Q: What does r2SCAN + SOC give for free carriers (electrons) in Na3AlH6 (P21/c)?
A: The thermopower at 300 K for a doping level of 1e+18 cm⁻³ is -388 μV K⁻¹, the thermopower at 300 K for a doping level of 1e+19 cm⁻³ is -199 μV K⁻¹ and the thermopower at 300 K for a doping level of 1e+20 cm⁻³ is -62 μV K⁻¹.

Task: estimate the r2SCAN + SOC result for free carriers (electrons) in ordered Hg0.5Zn0.5O (R-3m) (remark: The undoped crystal's own electrons and holes change the coefficient by 10 μV/K or more up to 10¹⁸ per cm³ at 900 K, and the second set's often at heavier doping and lower temperature too. Those values hang on the gap, and on giving electrons and holes the same relaxation time. r2SCAN usually makes a gap too narrow. HSE06 gives these bands a gap of 2.28 eV).
Answer: thermopower at 300 K for a doping level of 1e+18 cm⁻³ -376 μV K⁻¹, thermopower at 300 K for a doping level of 1e+19 cm⁻³ -188 μV K⁻¹ and thermopower at 300 K for a doping level of 1e+20 cm⁻³ -57 μV K⁻¹